[PBEsol] trigonal Pd₂NiCo₃Fe₃ (101̄0) surface (space group P31m, No. 157), 15.4 Å thin film: workfunction = 4.5 eV
[MACE-MPA-0 (machine-learned potential)] trigonal In₆P₃SbAs₂ (space group P31m, No. 157), substitutional carbon on the phosphorus site, on 1 of 9 sublattice sites: substitution energy E_sub = 2.8 eV
[r2SCAN] monoclinic InAlSc₄N₆ (010) surface (space group C2/m, No. 12), 9.4 Å thin film: mean nearest-neighbour (NN) spacing = 2.066 angstrom, distance between the top and bottom atomic planes of the slab = 7.732 angstrom, shortest interatomic contact = 1.927 angstrom
[HSE06@PBE] C (space group Fd-3m), (110) surface, 6.3 Å film, hydrogen-capped: calculated min. direct gap = 3.028 eV; vs measured: bulk C (diamond, Fd-3m): smallest direct gap = 7.3 eV
[r2SCAN+D3(BJ)] monoclinic ordered Hf₀.₈Zr₀.₂Se₂ (space group C2/m, No. 12) (remark: doubtful): electron band mass = 0.50 m0
[PBEsol] trigonal ordered Mg₀.₅Zn₀.₅O (space group P3m1, No. 156), substitutional silver on the magnesium site (site 2 of 2), on 1 of 8 sublattice sites: lattice constant a = 3.263 angstrom, lattice parameter c = 10.48 angstrom, mean dopant–neighbour distance over the 4 closest atoms = 2.181 angstrom, change in cell volume per atom = 1.773 %
[r2SCAN] HfZr2TiN4 (space group Pmm2), neutral N vacancy (site 3 of 4), 32-atom cell: density of electronic states g(E) within roughly 0.4 eV on either side of the Fermi level = 0.375 states/eV per atom
[PBEsol] trigonal GaIn₅PAs₅ (space group P3m1, No. 156), substitutional sulfur on the arsenic site (site 2 of 5), on 1 of 15 sublattice sites: lattice constant a = 4.246 angstrom, lattice parameter c = 20.68 angstrom, mean dopant–neighbour distance over the 4 closest atoms = 2.630 angstrom, change in cell volume per atom = 0.282 %
[r2SCAN+D3(BJ)] monoclinic SnPb₃I₈ (space group P2/m, No. 10) (remark: doubtful: it includes the strain energy of another functional's geometry): formation energy = -0.9 eV per atom
[PBEsol] ilmenite-type LiTaO3 (space group R-3), (0001) surface, 19.3 Å film: ionisation energy = 6.8 eV
[PBE] Al: density of electronic states g(E) within roughly 0.4 eV on either side of the Fermi level = 0.412 states/eV per atom
[PBEsol] CoPd (space group P63/mmc), (10-10) surface, 9.2 Å film: density of electronic states g(E) within roughly 0.2 eV on either side of the Fermi level = 1.176 states/eV per atom, DOS spin polarization near EF = -75.14 %, largest local spin magnetic moment μ_spin = 1.959 Bohr magnetons
[PBEsol] trigonal ordered MgS₀.₅Te₀.₅ (112̄0) surface (space group P3m1, No. 156), 4.3 Å thin film: mean nearest-neighbour (NN) spacing = 2.518 angstrom, distance between the top and bottom atomic planes of the slab = 2.804 angstrom, shortest interatomic contact = 2.340 angstrom
[PBE] orthorhombic HgCd₂SeTe₂ (010) surface (space group Imm2, No. 44), 4.6 Å thin film: mean nearest-neighbour (NN) spacing = 2.710 angstrom, distance between the top and bottom atomic planes of the slab = 3.147 angstrom, shortest interatomic contact = 2.615 angstrom
[WC] layered LiCoO2 (space group R-3m), neutral Co vacancy, 28-atom cell: net spin magnetisation per cell = 3 Bohr magnetons, largest local spin magnetic moment μ_spin = 0.346 Bohr magnetons
[PBE] trigonal ZnCdMgTe₃ (space group P3m1, No. 156): calculated electronic band gap = 1.0 eV